DFT results

H/Ru(0001) (1 ML, fcc hollow), surface Ru atom (bonded to 2 H and 9 Ru, and to N of the adsorbate; 0.1 Å above the adsorbate-free surface's top heavy atom) beside reacted NH2 (turned into NH3 (with H from the slab, on Ru)), coverage 0.99 × 10¹⁴ cm⁻²; r2SCAN+rVV10 (remark: other products may be lower); smallest bond length d(Ru–H): 1.92 angstrom; distance from Ru to its farthest bonded H neighbor: 1.94 angstrom; d$_{min}$(Ru–Ru): 2.65 angstrom; maximum Ru–Ru bond length: 2.78 angstrom; d(Ru–N_ads): 2.26 angstrom